Ni3Au3Sn2 (R-3m) (+3% biaxial strain in the (10-10) plane, other dimensions held) was studied in DFT-PBEsol, where its density of electronic states g(E) within roughly 0.2 eV on either side of the Fermi level equals 0.505 states/eV per atom, its energy relative to the unstrained structure equals 21.77 meV/atom and its mean in-plane stress σ∥ (positive = tensile) equals 6.811 GPa.